DFT results

cubic ScAl2 [Fd-3m], anti-site disordering, long-range order parameter 0.76, where 1 is ordered and 0 random, atoms at rest, averaged over directions
functional: r2SCAN + Kubo-Greenwood on PBEsol geometries
remark: not checked against measurements
residual resistivity: 123 μΩ cm

cubic NiSi2 [Fm-3m], random vacancies on the Ni sublattice, 12.1 per 100 lattice sites, or 36% of the Ni sites, atoms at rest, averaged over directions
functional: PBEsol + Kubo-Greenwood
remark: not checked against measurements
residual resistivity: 71.3 μΩ cm
residual resistivity per defect concentration: 5.9 μΩ cm per % of sites

cubic LiAl3 [Pm-3m], random vacancies on the Li sublattice, 5.8 per 100 lattice sites, or 23% of the Li sites, atoms at rest, averaged over directions
functional: PBEsol + Kubo-Greenwood
remark: not checked against measurements; the extrapolation to zero broadening is over 20% unsure
residual resistivity: 1.4 μΩ cm
residual resistivity per defect concentration: 0.24 μΩ cm per % of sites

cubic Ir [Fm-3m], randomly distributed Si_Ir substitutional defects, 2.9 per 100 lattice sites, atoms at rest, averaged over directions
functional: LDA + Kubo-Greenwood on PBEsol geometries
remark: not checked against measurements
residual resistivity: 12.2 μΩ cm
residual resistivity per defect concentration: 4.2 μΩ cm per % of sites

TiC in amorphous form, melt-quenched, atoms at rest
functional: r2SCAN + Kubo-Greenwood on PBEsol geometries
remark: this method missed its lab check on glasses; some light atoms bonded to each other; not fully relaxed; a learned potential made the glass
residual resistivity: 245 μΩ cm

Ta30Si45N25 in amorphous form, melt-quenched, atoms at rest
functional: PBEsol + Kubo-Greenwood
remark: the same calculation in r2SCAN missed its lab check on glasses; such Si-rich glasses come out far too low; a learned potential made the glass
residual resistivity: 262 μΩ cm

cubic TiN [Fm-3m], random vacancies on the N sublattice, 2.9 per 100 lattice sites, or 6% of the N sites, atoms at rest, averaged over directions
functional: r2SCAN + Kubo-Greenwood on PBEsol geometries
remark: not checked against measurements
residual resistivity: 42.2 μΩ cm
residual resistivity per defect concentration: 15 μΩ cm per % of sites

cubic TaC [Fm-3m], randomly distributed Ru_Ta substitutional defects, 2.9 per 100 lattice sites, or 6% of the Ta sites, atoms at rest, averaged over directions
functional: LDA + Kubo-Greenwood on PBEsol geometries
remark: not checked against measurements
residual resistivity: 48.6 μΩ cm
residual resistivity per defect concentration: 17 μΩ cm per % of sites

tetragonal ZrAl3 [I4/mmm], anti-site disordering, D023 structure, long-range order parameter 0.74, where 1 is ordered and 0 random, atoms at rest, averaged over directions
functional: LDA + Kubo-Greenwood on PBEsol geometries
remark: not checked against measurements
residual resistivity: 147 μΩ cm

orthorhombic ScSi [Cmcm], random vacancies on the Sc sublattice, 6.2 per 100 lattice sites, or 12% of the Sc sites, atoms at rest, averaged over directions
functional: LDA + Kubo-Greenwood on PBEsol geometries
remark: not checked against measurements
residual resistivity: 142 μΩ cm
residual resistivity per defect concentration: 23 μΩ cm per % of sites

Al3Ti [I4/mmm], randomly placed Ti atoms on Al sites, D022 structure, 12.0 per 100 lattice sites, or 16% of the Al sites, atoms at rest, averaged over directions
functional: PBEsol + Kubo-Greenwood
remark: not checked against measurements
residual resistivity: 175 μΩ cm
residual resistivity per defect concentration: 15 μΩ cm per % of sites

cubic AlRu [Pm-3m], H atoms randomly occupying interstitial sites, 6.1 per 100 lattice sites, atoms at rest, averaged over directions
functional: LDA + Kubo-Greenwood on PBEsol geometries
remark: not checked against measurements
residual resistivity: 4.3 μΩ cm
residual resistivity per defect concentration: 0.70 μΩ cm per % of sites

cubic Rh [Fm-3m], C atoms randomly occupying interstitial sites, 2.9 per 100 lattice sites, atoms at rest, averaged over directions
functional: LDA + Kubo-Greenwood on PBEsol geometries
remark: not checked against measurements
residual resistivity: 5.3 μΩ cm
residual resistivity per defect concentration: 1.8 μΩ cm per % of sites

Ta54Al36C10 in amorphous form, melt-quenched, atoms at rest
functional: LDA + Kubo-Greenwood on PBEsol geometries
remark: the same calculation in r2SCAN missed its lab check on glasses; a learned potential made the glass
residual resistivity: 182 μΩ cm

hexagonal TaSi2 [P6_222], randomly distributed Si_Ta substitutional defects, 12.2 per 100 lattice sites, or 37% of the Ta sites, atoms at rest, averaged over directions
functional: r2SCAN + Kubo-Greenwood on PBEsol geometries
remark: not checked against measurements; the lattice partly rebuilt itself on relaxing
residual resistivity: 173 μΩ cm
residual resistivity per defect concentration: 14 μΩ cm per % of sites

orthorhombic RhSi [Pnma], random vacancies on the Rh sublattice, 3.0 per 100 lattice sites, or 6% of the Rh sites, atoms at rest, averaged over directions
functional: LDA + Kubo-Greenwood on PBEsol geometries
remark: not checked against measurements; the host has few or slow carriers, so it may be off severalfold
residual resistivity: 233 μΩ cm
residual resistivity per defect concentration: 78 μΩ cm per % of sites

cubic W [Im-3m], randomly distributed P_W substitutional defects, 6.0 per 100 lattice sites, atoms at rest, averaged over directions
functional: PBEsol + Kubo-Greenwood
remark: not checked against measurements; spin-orbit coupling, which is left out, would probably raise it
residual resistivity: 59.5 μΩ cm
residual resistivity per defect concentration: 9.9 μΩ cm per % of sites

hexagonal Co [P6_3/mmc], randomly distributed P_Co substitutional defects, 12.0 per 100 lattice sites, begun with parallel moments, atoms at rest, averaged over directions, two spin channels in parallel
functional: PBEsol + Kubo-Greenwood
remark: not checked against measurements; spin mixing could raise it
residual resistivity: 75.4 μΩ cm
residual resistivity per defect concentration: 6.3 μΩ cm per % of sites

orthorhombic ZrSi2 [Cmcm], O atoms randomly occupying interstitial sites, 11.8 per 100 lattice sites, atoms at rest, averaged over directions
functional: r2SCAN + Kubo-Greenwood on PBEsol geometries
remark: not checked against measurements
residual resistivity: 162 μΩ cm
residual resistivity per defect concentration: 14 μΩ cm per % of sites

orthorhombic NiSi [Pnma], H atoms randomly occupying interstitial sites, 6.2 per 100 lattice sites, atoms at rest, averaged over directions
functional: PBEsol + Kubo-Greenwood
remark: not checked against measurements; the extrapolation to zero broadening is over 20% unsure; may be somewhat high, as the method gives the perfect crystal a resistivity too
residual resistivity: 4.4 μΩ cm
residual resistivity per defect concentration: 0.70 μΩ cm per % of sites

Ta36Al54N10 in amorphous form, melt-quenched, atoms at rest
functional: PBEsol + Kubo-Greenwood
remark: the same calculation in r2SCAN missed its lab check on glasses; a learned potential made the glass
residual resistivity: 192 μΩ cm

tetragonal MoSi2 [I4/mmm], N atoms randomly occupying interstitial sites, 3.2 per 100 lattice sites, atoms at rest, averaged over directions
functional: LDA + Kubo-Greenwood on PBEsol geometries
remark: not checked against measurements; over 15% unsure, as the sampled cells differ; the extrapolation to zero broadening is over 20% unsure; the cells have too few levels near the Fermi level for a sure extrapolation; the host has few or slow carriers, so it may be off severalfold
residual resistivity: 166 μΩ cm
residual resistivity per defect concentration: 52 μΩ cm per % of sites

cubic AlIr [Pm-3m], O atoms randomly occupying interstitial sites, 6.1 per 100 lattice sites, atoms at rest, averaged over directions
functional: LDA + Kubo-Greenwood on PBEsol geometries
remark: not checked against measurements; spin-orbit coupling, which is left out, would probably raise it; a cell changed shape, which a film might not allow; not fully relaxed
residual resistivity: 152 μΩ cm
residual resistivity per defect concentration: 25 μΩ cm per % of sites

Al3Lu in amorphous form, melt-quenched, atoms at rest
functional: PBEsol + Kubo-Greenwood
remark: the same calculation in r2SCAN missed its lab check on glasses; a learned potential made the glass
residual resistivity: 105 μΩ cm